Computed values

With r2SCAN, we obtain for Hf5MnRh4 (P4/mmm) an average Hf Bader charge of 1.51 e, an average Mn Bader charge of -1.12 e and an average Rh Bader charge of -1.61 e.
Calculations on Cr5V4W (P4/mmm) with r2SCAN yield a magnetic moment per atom of 0.00 μB/atom.
With HSE06, we obtain for LiO6TaY2 (R3) a theoretical Eg (direct) of 6.22 eV, a theoretical band gap with SOC of 6.10 eV and a theoretical lowest direct bandgap including spin-orbit interaction of 6.13 eV.
Calculations on Ca2Ga3Mg (Cm) with r2SCAN yield a n(Ga 4s) per atom summed over filled states of 1.3, a centre of gravity of the occupied Ga 4s states with respect to the Fermi energy of -6.34 eV, a n(Ga 4p) per atom summed over filled states of 2.9 and a centre of gravity of the occupied Ga 4p states with respect to the Fermi energy of -2.24 eV.